MnGeS2 in C2/m, no. 12, biaxial ε∥ = -1.5%, (001) plane | LDA+U | net magnetic moment: 0.00 μB per atom
Fe2Co2PdNi3 in Pmm2, +2% biaxial strain in the (001) plane | PBEsol | net magnetic moment: 1.39 μB per atom
Fe2Co3Ni in Cm, no. 8, +2.25% biaxial strain in (100), no Poisson relaxation | PBE | net magnetic moment: 1.86 μB per atom
Cd4Mn2S3Se3 in P3m1 | PBEsol | net magnetic moment: 0.83 μB per atom
Co in Fm-3m, started as fcc | PBEsol | net magnetic moment: 1.64 μB per atom [experimental value: saturation moment per atom 1.7 μB (close-packed cubic)]
AgCo2Ni in P4mm, no. 99 | LDA | net magnetic moment: 0.93 μB per atom
Be12V in I4/mmm | revTPSS | net magnetic moment: 0.04 μB per atom
manganese phosphorus trisulfide in C2/m, no. 12 | HSE03 | net magnetic moment: 0.00 μB per atom